First-principles data

Crystal & Space group & System & Method & Remark & Defect formation energy [eV] \\
\hline
Ag$_2$O & P4$_2$/nnm & neutral O$_\text{i}$, under +1.5% of biaxial strain in the (001) plane, 24-atom cell, Ag-rich & MACE-MPA-0 (machine-learned potential) & - & 1.2 \\
AsGaInSb & Pmm2 & neutral Sb$_\text{As}$, 32-atom cell, from the pure elements & PET-OMat-S+D3(BJ) (machine-learned potential) & - & 0.3 \\
C$_2$GeSi$_3$ & P3m1 & neutral Si$_\text{i}$, 24-atom cell, from the pure elements & DFT-LDA & doubtful: it includes the strain energy of another functional's geometry & 0.9 \\
C$_4$CaMg & Cm & neutral Mg$_\text{i}$, 24-atom cell, from the pure elements & DFT (PBEsol) & doubtful: it includes the strain energy of another functional's geometry & 1.1 \\